[TASK] magnesium indium selenide (MgIn₂Se₄) (#111), In_Mg⁰, simulation box of 28 atoms: calculated widest band gap in the vicinity of the Fermi level = 2.220 eV, calculated energy gap between occupied and unoccupied states = 0.000 eV